DFT results

subsurface interstitial B under the Ni-terminated δ-Ni2Si(100) surface, axes b < a < c, 1.9 B atoms/nm², most stable site up to 2.15 Å deep by RPBE on rescaled rev-vdW-DF2 geometries (remark: the same calculation in rev-vdW-DF2 missed its lab check on pure metals) -> energy relative to B on the surface -0.49 eV